Simulation summary

crystal; space group; case; theory; result
tetragonal YCrRh6; P4/mmm; -; PET-OMat-S (machine-learned potential); volume 15.0 Å^3/atom
tetragonal Zr2AgNi3In2; P-4m2; uniaxial strain ε = +3% along [001]; r2SCAN; mean lateral strain ε_lat -1.205 %
C3H5N3O4; Cc; at 3 GPa; DD-r2SCANH; calculated Eg 6.63 eV
Bi2Te3-type In2Te3; R-3m; +2.25% uniaxial strain along [11-20]; LDA; average DOS within approximately ±0.2 eV of the Fermi level 0.312 states/eV per atom
tetragonal TaWNb2Si4As4; I4mm; with the lattice vectors of TaWNb2Si4P4; PBEsol; "average DOS within approximately ±0.4 eV of the Fermi level 0.256 states/eV per atom; Hill shear modulus 137.6 GPa; Hill-averaged Young's modulus 345.0 GPa; C11 472.5 GPa; C12 77.13 GPa; C13 137.9 GPa"
monoclinic Mg3CdPbSeTe4; Cm; -; GAM; bulk modulus B 29 GPa
monoclinic Nb2NiBi; P2_1/m; (010) plane strained biaxially by +1%; HSE06; calculated Eg 0.00 eV
tetragonal V5Ru4Ir; P4/mmm; -; PBEsol; volume 13.3 Å^3/atom